Computed values

r2SCAN with HSE06 band edges run on ferroelectric LiTaO3 (R3c), Mg on Ta's site, in the growth that favours it most, with chemical potentials relative to the elements of -4.89 eV for Mg and -8.51 eV for Ta (remark: not checked against measurements) finished: formation energy with Fermi level at valence band top (charge +3) = 1.75 eV, formation energy with Fermi level at valence band top (charge +2) = 2.75 eV, formation energy with Fermi level at valence band top (charge +1) = 3.61 eV, formation energy with Fermi level at valence band top (charge 0) = 4.81 eV, formation energy with Fermi level at valence band top (charge -3) = 9.44 eV, formation energy with Fermi level in mid gap = 1.28 eV
r2SCAN+rVV10 with HSE06 band edges run on zinc-blende InP (#216), substitutional hafnium impurity at the indium site (HfIn), at the chemical-potential limit giving the lowest formation energy, Δμ(Hf) = -2.2 eV, Δμ(In) = 0 eV (elemental references) (remark: not checked against measurements) finished: formation energy with Fermi level at valence band top (charge +1) = 0.89 eV, formation energy with Fermi level in mid gap = 1.60 eV
r2SCAN+rVV10 with HSE06 band edges run on 2H-MoSe2, substitutional ruthenium impurity at the molybdenum site (RuMo), at the chemical-potential limit giving the lowest formation energy, Δμ(Ru) = -1.64 eV, Δμ(Mo) = -2.27 eV (elemental references) (remark: the defect may not keep this charge in a larger cell; not checked against measurements) finished: formation energy with Fermi level at valence band top (charge -2) = 4.78 eV
r2SCAN+rVV10 with HSE06 band edges run on 2H-MoS2 (P63/mmc), Bi on S's site, in the growth that favours it most, with chemical potentials relative to the elements of 0 eV for Bi and -1.49 eV for S (remark: not converged with the cell's size; the defect may not keep this charge in a larger cell; not checked against measurements) finished: formation energy with Fermi level at valence band top (charge +1) = 1.51 eV
r2SCAN with HSE06 band edges run on 4H-SiC, arsenic in an interstitial position (As_i), growth conditions chosen to minimise the dopant's formation energy, As chemical potential 0 eV referenced to the element (remark: a lower state may be missing; an unsure finite-size correction; not checked against measurements) finished: formation energy with Fermi level at valence band top (charge +4) = 5.84 eV
r2SCAN with HSE06 band edges run on tetragonal MgF2, substitutional nitrogen impurity at the fluorine site (NF), at the chemical-potential limit giving the lowest formation energy, Δμ(N) = -1.03 eV, Δμ(F) = -5.29 eV (elemental references) (remark: an unsure finite-size correction; not checked against measurements) finished: formation energy with Fermi level at valence band top (charge +3) = -2.17 eV
r2SCAN with HSE06 band edges run on 2H-AlN, substitutional phosphorus impurity at the aluminum site (PAl), at the chemical-potential limit giving the lowest formation energy, Δμ(P) = 0 eV, Δμ(Al) = -2.23 eV (elemental references) (remark: not checked against measurements) finished: formation energy with Fermi level at valence band top (charge +2) = -4.35 eV, formation energy with Fermi level at valence band top (charge +1) = 0.40 eV, formation energy with Fermi level at valence band top (charge 0) = 3.77 eV, formation energy with Fermi level at valence band top (charge -1) = 8.65 eV, formation energy with Fermi level at valence band top (charge -2) = 13.32 eV, formation energy with Fermi level in mid gap = 1.25 eV
HSE06 hybrid DFT run on corundum (Al2O3), carbon in an interstitial position (C_i), Δμi = 0 for all elements, relative to the elemental phases (remark: a lower state may be missing; not checked against measurements) finished: formation energy with Fermi level at valence band top (charge -2) = 19.49 eV
r2SCAN+rVV10 with HSE06 band edges run on h-BN, silicon in an interstitial position (Si_i), growth conditions chosen to minimise the dopant's formation energy, Si chemical potential 0 eV referenced to the element (remark: a lower state may be missing; an unsure finite-size correction; not checked against measurements) finished: formation energy with Fermi level at valence band top (charge +4) = 2.39 eV, formation energy with Fermi level at valence band top (charge +3) = 2.26 eV, formation energy with Fermi level at valence band top (charge +2) = 1.62 eV, formation energy with Fermi level at valence band top (charge -3) = 20.78 eV, formation energy with Fermi level at valence band top (charge -4) = 27.00 eV
r2SCAN with HSE06 band edges run on ordered Hf0.5Zr0.5O2 (#65), substitutional hydrogen impurity at the oxygen site (HO), 4g site, 1 × Hf + 2 × Zr at avg. 2.10 Å, most favorable growth limit for this defect, Δμ(H) = -0.71 eV, Δμ(O) = -5.38 eV vs. the elements (remark: the host itself is unstable; the chemical potentials are unsure; not checked against measurements) finished: formation energy with Fermi level at valence band top (charge +1) = -3.14 eV, formation energy with Fermi level in mid gap = -0.50 eV
r2SCAN with HSE06 band edges run on alpha-Ga2O3 (R-3c), N on O's site, in the growth that favours it most, with chemical potentials relative to the elements of -1.03 eV for N and -3.27 eV for O (remark: an unsure finite-size correction; not checked against measurements) finished: formation energy with Fermi level at valence band top (charge +5) = -4.54 eV, formation energy with Fermi level at valence band top (charge +4) = -2.99 eV
r2SCAN+rVV10 with HSE06 band edges run on monoclinic As2Se3 (P21/c), Si on Se's site, on the 4e site with 2 As neighbours at a mean 2.43 Å, in the growth that favours it most, with chemical potentials relative to the elements of -1.05 eV for Si and -0.23 eV for Se (remark: not checked against measurements) finished: formation energy with Fermi level at valence band top (charge +2) = 1.33 eV, formation energy with Fermi level at valence band top (charge +1) = 2.05 eV, formation energy with Fermi level at valence band top (charge 0) = 2.83 eV, formation energy with Fermi level at valence band top (charge -1) = 3.93 eV, formation energy with Fermi level at valence band top (charge -2) = 5.09 eV, formation energy with Fermi level in mid gap = 2.83 eV
r2SCAN with HSE06 band edges run on baddeleyite-type HfO2, substitutional zirconium impurity at the hafnium site (ZrHf), at the chemical-potential limit giving the lowest formation energy, Δμ(Zr) = -0.41 eV, Δμ(Hf) = -0.57 eV (elemental references) (remark: not checked against measurements) finished: formation energy with Fermi level at valence band top (charge 0) = 0.01 eV, formation energy with Fermi level at valence band top (charge -1) = 5.39 eV, formation energy with Fermi level at valence band top (charge -2) = 11.02 eV, formation energy with Fermi level in mid gap = 0.01 eV
r2SCAN with HSE06 band edges run on sinoite (Si2ON2), substitutional yttrium impurity at the silicon site (YSi), at the chemical-potential limit giving the lowest formation energy, Δμ(Y) = -4.18 eV, Δμ(Si) = -1.6 eV (elemental references) (remark: not converged with the cell's size; an unsure finite-size correction; not checked against measurements) finished: formation energy with Fermi level at valence band top (charge +3) = 4.26 eV
r2SCAN+rVV10 with HSE06 band edges run on alpha-SnO, substitutional titanium impurity at the tin site (TiSn), at the chemical-potential limit giving the lowest formation energy, Δμ(Ti) = -4.3 eV, Δμ(Sn) = 0 eV (elemental references) (remark: an unsure finite-size correction; not checked against measurements) finished: formation energy with Fermi level at valence band top (charge +2) = 2.53 eV, formation energy with Fermi level at valence band top (charge +1) = 2.05 eV, formation energy with Fermi level in mid gap = 2.19 eV
r2SCAN with HSE06 band edges run on rhombohedral YOF (R-3m), Sb on Y's site, in the growth that favours it most, with chemical potentials relative to the elements of 0 eV for Sb and -6.2 eV for Y (remark: not checked against measurements) finished: formation energy with Fermi level at valence band top (charge +2) = -3.76 eV, formation energy with Fermi level at valence band top (charge +1) = -1.28 eV, formation energy with Fermi level at valence band top (charge 0) = 1.04 eV, formation energy with Fermi level in mid gap = 1.04 eV